Compound	Space group	Method	Result
quadruple perovskite Cu3CdFe4O12	-	r²SCAN+U	states at the Fermi level per eV per atom of its element (Cu 3d) 0.032; states at the Fermi level per eV per atom of its element (Cd 4d) 0.001; states at the Fermi level per eV per atom of its element (Fe 3d) 0.097; states at the Fermi level per eV per atom of its element (O 2p) 0.11
Sc2CrHfS6	R3	r2SCAN meta-GGA	electron density of states mass 5.3 m_e; effective density of conduction states at 300 K 3.1e+20 per cm³; distance to the next conduction band of its spin 0.18 eV; hole mass 4.8 m_e; hole density of states mass 7.2 m_e; effective density of valence states at 300 K 4.8e+20 per cm³
NiPd2Se6	C2/m	r²SCAN+rVV10	plasma frequency 2.31 eV; rms Fermi velocity 3.97 ×10⁵ m/s; resistivity times mean free path 37.8 ×10⁻¹⁶ Ω m²; lowest plasma frequency 2.14 eV; highest plasma frequency 2.45 eV; resistivity times mean free path along best axis 34.7 ×10⁻¹⁶ Ω m²
Cr2NiPt6	Fmmm	r2SCAN meta-GGA	sizes of spin moments (with spin-orbit coupling, Cr) 2.76 μB; sizes of spin moments (with spin-orbit coupling, Ni) 0.92 μB